DFT results

## CdZn2SSe2 (space group P3m1, trigonal)
GW (G0W0@PBE) results
computed energy gap: 1.95 eV

## NiCuAl2 (space group P4/mmm, tetragonal), +1.2% biaxial strain in the (001) plane
DFT (PBEsol) results
computed energy gap: 0.00 eV

## ScInN2 (space group P-3m1), +2.4% uniaxial strain along [0001], other dimensions held
DFT (PBE) results
computed energy gap: 0.61 eV

## ordered Mg0.25Cd0.5Zn0.25S (space group P3m1, trigonal), +2% uniaxial strain along [1-100]
HSE06@PBE results
computed energy gap: 2.42 eV